r²SCAN+rVV10 predicts that a gain peak (mostly the O-H stretch of OH bonded to Hf) in the infrared difference spectrum (after less before, reacting groups only, field normal to the surface, 20 cm-1 line width) of the step Hf-O-H* + Ti(OMe)4 → Hf-O-Ti(OMe)3* + MeOH (earlier: HfCl4 binds at O-H and loses Cl as HCl, then H2O replaces the grafted group's Cl with OH, releasing HCl (three times)) on α-cristobalite SiO2(101) with 4.9 single silanols per nm² (1.6 nm² cell) (remark: not checked against measurements; the product may have lower forms) has an increase in infrared intensity per cell (equivalent single line of the same height) of 6.5 km/mol.